Computed values

Task: estimate the SevenNet-0 (machine-learned potential) result for trigonal CsKPbF6 [P3m1] (biaxially strained by -2% in the (0001) plane).
Answer: total energy per atom referenced to zero strain 1.845 meV/atom and mean in-plane stress σ∥ (positive = tensile) -0.693 GPa